Crystal & Symmetry & Case & Functional & Remark & Result \\
\hline
reaction AlH(CH$_3$)$_2$* → Al(CH$_3$)$_2$* + H* on Al/Ni-terminated NiAl(110) precovered with 3.0 (EtCp) per nm² & - & surface cell area 1.64 nm² & r²SCAN+rVV10//rev-vdW-DF2 & the same calculation in rev-vdW-DF2 missed its lab check on clean surfaces' barriers; the layer rearranges into a higher form than its reference, and a lower one may exist & barrier height from the adsorbed reactant to the transition state 0.23 eV; transition-state energy relative to the separately adsorbed products 0.18 eV \\
non-crystalline In–Ga–Zn oxide with [In]:[Ga]:[Zn] = 1:2:1 & - & O atom (neighbours Ga at 1.78 Å (which has 4 O), Ga at 1.80 Å (4 O); 3.77 Å from the defect) at an O vacancy (charge 0; the missing O was bonded to 1 In and 2 Ga; nearest metals Ga at 1.4 Å, Ga at 1.5 Å, In at 3.3 Å, In at 3.4 Å and Ga at 3.5 Å), spectrum broadened by 1 eV, photon energies calibrated using the experimental ZnO peak & r²SCAN with half a core hole & such values missed their lab check; a learned potential made the glass; includes a lasting rearrangement of the glass & E$_{onset}$ (O K-edge, σ = 0.25 Mb) 531.90 eV; E$_{centroid}$ (O K-edge XAS, 528–548 eV) 539.00 eV; oxygen K-edge absorption peak energy (1st of 4 peaks) 534.7 eV; O K-edge absorption peak energy (2nd of 4 peaks) 537.9 eV; energy of the 3rd of 4 peaks in the O K-edge XAS spectrum 544.2 eV; O K-edge NEXAFS peak position (4th of 4) 546.8 eV \\
β-Si3N4 & P63/m & Tc on Si's site, charge +2, spin 1/2, about Cs symmetry, nucleus: N with 2 Si at 1.79 Å and 1 Tc at 1.85 Å, 1.85 Å from the atom with the most spin & DD-PBE0 on HSE06 geometries & - & isotropic hyperfine parameter A$_{iso}$ of ¹⁴N 6.23 MHz; ¹⁴N anisotropic hyperfine constant b (A∥ = a + 2b) 10.9 MHz; ¹⁴N nuclear quadrupole coupling constant -1.32 MHz; spin density integrated over the atom's Voronoi cell 0.197 electrons \\
thermal ABC-type ALD of MoSi$_2$ (A = MoF$_5$, B = SiH$_4$, C = H$_2$) on Si-terminated tetragonal MoSi$_2$(112) & - & doses: 10 Pa for 2 s then 100 Pa for 10 s then 100 Pa for 10 s, with 5 s purges & a mean-field microkinetic model on rev-vdW-DF2 (worse than guessing on published processes) & this model missed its lab check; growth from the precursor alone may be false; saturation is unsure, as dense layers rebuild the surface; by-products leave only because the model's crowding weakens their binding; unlimited, CVD-like growth from an endless supply of gas, off the film's composition & net per-cycle Si growth at 200 °C 0.22 atoms/nm² \\
tungsten monocarbide & P$\bar{6}$m2 & WC prototype, relaxed (0001)[1$\bar{1}$00] shear at constant hydrostatic pressure P = −2 GPa, stress and strain referenced to the unsheared state at that pressure & RPBE & - & true shear stress at a shear strain of 1.4% 4.01 GPa; true shear stress at a shear strain of 3.5% 9.95 GPa; true shear stress at a shear strain of 7% 19.3 GPa; true shear stress at a shear strain of 10.5% 27.2 GPa; true shear stress at a shear strain of 12.2% 30.1 GPa; true shear stress at a shear strain of 14% 32.0 GPa \\
wurtzite zinc monoxide & - & point defect C$_\text{O}$, charge state +4, off-site C (interstitial–vacancy-like), free-carrier scattering neglected, defect concentration 1×10²⁰ cm⁻³ & r²SCAN + T-matrix and Boltzmann transport & this method missed its lab check on dopants that give free carriers; the longest shear waves are probably too slow; rough, as an atom is too loosely held to be harmonic & average mass-only phonon-defect scattering rate at 0.5 THz 4.5e-05 ns⁻¹; average mass-only phonon-defect scattering rate at 1 THz 0.00062 ns⁻¹ \\
transition state of the gas-phase addition MoO2(acac)2 + CH3OH → MoO(CH3O)(acac)2(OH) & - & singlet path; acac: acetylacetonate & ωB97X-D3(BJ) & - & modulus of the imaginary frequency ω‡ 1320 cm-1; Σq_Hirshfeld (atoms of reactant 1) 0.04 e \\
one O atom on free-standing monolayer h-BN with a four-atom hole (one N and its three neighbours) whose 6 rim atoms are replaced by O & - & - & RPBE-D3(0) on r²SCAN+rVV10 geometries & r2SCAN+rVV10 missed the one such barrier measured; the top is that of leaving the landing site, not of the opening itself; changing places with one of the sheet's atoms may be far easier; partly strain, at r2SCAN+rVV10's lattice constant & transition-state energy for permeation relative to the free atom -0.06 eV; energy of the penetration transition state referenced to ½ O$_2$ 2.82 eV; saddle-point energy for passage through the sheet, relative to the pristine-sheet adatom 1.55 eV \\
amorphous In-Ga-Zn oxide (In:Ga:Zn = 1:3:6) & - & O atom (bonded to 3 Ga; 3.17 Å from the defect) at an O vacancy holding one H (charge -1; as H on metal; the missing O was bonded to 1 Ga and 3 Zn; nearest metals Zn at 1.7 Å, Ga at 1.8 Å, Zn at 2.1 Å, Zn at 2.1 Å and Ga at 3.4 Å) & LAK on r²SCAN geometries & such values missed their lab check; a learned potential made the glass; it may ionize in a larger cell; metals trap two of the electrons, and in HSE06 such forms are almost never as stable as charge +1 & ¹⁷O quadrupole coupling constant (C_Q) 4.46 MHz \\
transition state of the gas-phase protolysis Al(CH3CH(CH3)O)(CH3)Cl + HCl → Al(CH3CH(CH3)O)Cl2 + CH4 & - & singlet reaction channel & ωB97X-D3(BJ) & - & d(H–C) of the forming bond 1.64 angstrom; Mayer bond order of the incipient H···C bond 0.22 \\
(100) surface of molybdenum, initially bare, with 2.5 chlorine atoms added per square nanometer & - & recoil ejection of Cl from the surface, PKA: outermost Cl with 2 Cl–Mo bonds to the surface, direction: outward normal, cell: 0.79 nm², temperature: 0 K & r²SCAN molecular dynamics & not checked against measurements; the fragment may still share charge with the slab where its flight was stopped & outward E$_{kin}$ of Cl after escape (estimate for 4.989 eV recoil) 0.17 eV \\
reaction 3 Ni(tmeda)Cl2(g) + 1/2 [AlCl3]2(g) + 9/2 H2(g) → Ni3Al(s) + 3 tmeda(g) + 9 HCl(g) & - & tmeda: tetramethylethylenediamine & optB88-vdW//rev-vdW-DF2 & this method missed its lab check, putting depositions too far uphill & ΔE$_{rxn}$ (electronic) 4.68 eV; ΔG$_{rxn}$ (200 °C, each gas at 1 bar) 0.99 eV; ΔG$_{rxn}$ (300 °C, each gas at 1 bar) 0.28 eV; ΔG$_{rxn}$ (400 °C, each gas at 1 bar) -0.42 eV \\